Calculated properties

Task: estimate the r2SCAN+rVV10 result for wurtzite ZnS in P63mc, hexagonal.
Answer: formation energy -0.97 eV atom⁻¹
Measurements on ZnS (phase not stated) find a formation enthalpy of -205.6 kJ/mol (298 K).

Q: What does DFT-r2SCAN give for Ru2NbY2 in C2/c, monoclinic?
A: The formation energy is -0.34 eV atom⁻¹.